Computed values

Calculations on NbCu2Al (Fm-3m) with DFT (LDA) yield a density of electronic states g(E) within roughly 0.2 eV on either side of the Fermi level of 0.707 states/eV per atom and a mean magnitude of the group velocity on the Fermi surface of 3.077 10⁵ m/s.

With SG4, we obtain for Ga3BP2Sb2 (Cm) (shear strain of +3% between the [100] and [010] directions) a density of electronic states g(E) within roughly 0.2 eV on either side of the Fermi level of 0.064 states/eV per atom.

With DFT-PBEsol, we obtain for CoNiCu4Al4 (Cm) (-1% uniaxial strain along [001]) a density of electronic states g(E) within roughly 0.2 eV on either side of the Fermi level of 0.548 states/eV per atom, an energy difference ΔE with respect to the unstrained lattice of 0.579 meV per atom and a σ (uniaxial, tension positive) of -1.246 GPa.

Calculations on Ag2SrGeO4 (I222) with DFT-PBEsol yield a density of electronic states g(E) within roughly 0.2 eV on either side of the Fermi level of 0.042 states/eV per atom.

Calculations on MnCaAsH (P4/nmm) (at 10 GPa) with v2-sregTM yield a density of electronic states g(E) within roughly 0.2 eV on either side of the Fermi level of 0.323 states/eV per atom, a spin polarisation near the Fermi level of -22.81 % and a largest on-site spin moment of 1.853 μ_B.

With DFT-PBEsol, we obtain for AgAuF5 (P-1) a density of electronic states g(E) within roughly 0.2 eV on either side of the Fermi level of 0.155 states/eV per atom.

With DFT-PBEsol, we obtain for SnMn2 (P-62m) (moments aligned ferromagnetically) a density of electronic states g(E) within roughly 0.2 eV on either side of the Fermi level of 0.864 states/eV per atom, a spin polarisation near the Fermi level of -60.99 % and a largest on-site spin moment of 3.180 μ_B.

Calculations on SnCu2C2 (Imm2) with r2SCAN+rVV10 yield a density of electronic states g(E) within roughly 0.2 eV on either side of the Fermi level of 0.319 states/eV per atom.